DFT results

According to HSE06, ordered HgI$_{0.5}$Cl$_{0.5}$ [P3m1] has a calculated band gap of 1.99 eV.

According to r2SCAN, HfFe$_8$Al$_4$ [I4/mmm] has a formation energy of -0.20 eV/atom.

According to DFT (HSE06), tetragonal copper chromite [I4$_1$/amd] (start: HSE06) has a band gap of the HSE06 run from which G0W0 starts of 2.10 eV.

According to r2SCAN, Lu$_7$Pd$_2$Te$_2$ [Imm2] has a magnetic moment of 0.00 μB/atom.

According to r2SCAN+rVV10, CsKBe2O3 [Cm] has a formation energy of -2.29 eV/atom.

At the r2SCAN+rVV10 level, CuHgSCl [P2/m] shows a formation energy of -0.51 eV/atom.

At the r2SCAN+U+rVV10 level, BeWCl$_5$ [C2/m] shows a calculated band gap of 4.08 eV.

At the r2SCAN level, ilmenite silver antimonate [R$\bar{3}$] shows a magnetic moment of 0.00 μB/atom.

At the r2SCAN+U level, LiCr$_2$F$_6$ [P1] shows a density of 3.52 g/cm³ and an energy above competing phases of 27 meV/atom.

According to r2SCAN, Ti$_2$AlC MAX phase [P6$_3$/mmc] has a formation energy of -0.79 eV/atom.

At the DD-RSH-CAM with spin-orbit coupling level, Cs$_2$ZnSiO$_4$ [I$\bar{4}$] shows a calculated band gap of 7.82 eV.

At the r2SCAN level, CaFeOSe [Pnma] shows a volume of 18.8 Å³/atom.

According to PBEsol, NiPt$_3$ [P4/mmm] has a largest atomic moment of 0.72 μB, a magnetisation of 0.00 T, a size of the spin polarisation at Fermi level of 0.0 % and a lead of parallel spins over the best other order of -6 meV per magnetic atom.

At the r2SCAN+U level, CrMoCl$_6$ [P$\bar{6}$2m] shows a density of 2.80 g/cm³ and an energy above competing phases of 39 meV/atom.

According to HSE06, NbReO6 [C2/m] has a calculated band gap of 3.72 eV.

According to DD-r2SCANH with spin-orbit coupling, BaSrIrH$_5$ [P$\bar{4}$m2] has a calculated band gap of 1.31 eV.